Simulation summary

At the PBE0 level, ordered Mo0.75W0.25S2 (Imm2) shows a theoretical minimum vertical band gap of 2.716 eV.

At the MACE-MPA-0 (machine-learned potential) level, ordered Ga0.75Al0.25As (Amm2) (remark: without LO-TO splitting) shows a highest optical phonon frequency at Γ of 331 cm^-1.

At the DFT-r2SCAN level, Ru3Rh (P-6m2) ((0001) in-plane biaxial strain of -1.5%) shows a V/N of 13.3 Å3/atom.

According to DFT-r2SCAN, Ge2STe (Pm) has an electron effective mass m* of 0.23 m_e.

At the DFT-PBE level, In2PSb (R3m) (+2% biaxial strain in the (0001) plane) shows a strain along the (0001) plane normal of -1.071 %.

According to DFT-PBE, a two-dimensional crystal of TiSnSe4 has a vacuum work function of 5.67 eV.

At the DFT-r2SCAN level, LiCdAuSn (F-43m) (cell parameters taken from LiInAuSn) shows a nearest-neighbor distance averaged over all atoms of 2.983 angstrom and an average nearest-neighbor distance at the 8-coordinate Cd site of 2.983 angstrom.

According to DFT-PBEsol, Sr2TiN2Br2 (I4/mmm) (uniaxial strain ε = -0.8% along [001]) has a V/N of 19.4 Å3/atom.